First-principles data

PET-OMat-S (machine-learned potential) predicts that the silver copper germanide Ag2Cu3Ge (R-3m) has a c44 of 36.30 GPa, a ν_VRH of 0.341, a speed of sound (longitudinal, polycrystalline) of 4.132 km/s, a polycrystalline shear wave velocity of 2.029 km/s and a ΘD (elastic) of 277.7 K.